Computed values

compound, space group, system, method, remark, mh* (harmonic average over directions) [m₀]
Ba3SrMo4O16, P1, -, DFT (PBEsol), -, 3.198
CuBiSbCl, R3m, at 1 GPa, DFT-LDA, doubtful: the gap is so narrow that the bands may be inverted, 0.178